trigonal Li₂Pt in P-3m1, trigonal by r²SCAN -> heat of formation -0.56 eV/atom
orthorhombic copper germanide by r²SCAN -> V/N 12.4 Å^3/atom
tetragonal HgZnGeS₄ in I-4, tetragonal by an optimally tuned hybrid (PBE-based, with a spin-orbit correction) -> min. direct gap minus E_g (optimally tuned hybrid DFT) 0.02 eV
Ni2P in Fm-3m by r²SCAN -> heat of formation -0.52 eV/atom; vs experimental value: Ni2P (P-62m): formation enthalpy -44 kcal/mol (298 K)